Calculated properties

rocksalt calcium monotelluride (Fm$\bar{3}$m, cubic), sulfur incorporated on the tellurium sublattice (STe), substituted fraction x = 1/16
functional: revPBE+D3(BJ)
energy of substitution: -0.97 eV

InAlSbBi (R3m), (11-20) surface, 9.2 Å film
functional: WC
EA: 3.92 eV

ordered Ge$_{0.5}$Si$_{2.5}$N$_4$ (Pm, monoclinic), carbon incorporated on the nitrogen sublattice (CN) (site 6 of 8), substituted fraction x = 1/24
functional: DFT (PBEsol)
calculated largest spacing between adjacent energy levels near the Fermi level: 2.943 eV
calculated E$_{gap}$ (HOMO-LUMO): 0.486 eV

Ni$_2$AuInBi (P3m1, trigonal)
functional: DFT-LDA
electronic density of states near the Fermi level (within about 0.2 eV): 0.382 states/eV per atom

Ti2CN (R-3m), (11-20) surface, 4.5 Å film
functional: DFT-LDA
electronic density of states near the Fermi level (within about 0.2 eV): 0.400 states/eV per atom

yttrium orthoscandate(11$\bar{2}$0) surface (P3m1, trigonal), 7.1 Å thick layer
functional: HSEsol
EA: 1.38 eV

Li$_4$SrPb$_3$N$_4$ (I$\bar{4}$2m, tetragonal)
functional: DFT (PBE)
theoretical density: 6.232 g/cm^3
⟨d$_{NN}$⟩: 2.168 Å
lattice parameter a: 5.492 Å
c-axis length: 14.01 Å
average distance d$_{avg}$ from Sr to the 4 nearest atoms: 2.568 Å
average distance d$_{avg}$ from Pb to the 4 nearest atoms: 2.631 Å

Al$_2$B$_3$As$_3$P$_2$ (Cm, monoclinic)
functional: DFT-LDA
remark: doubtful: it includes the strain energy of another functional's geometry
E$_{form}$: -0.12 eV atom⁻¹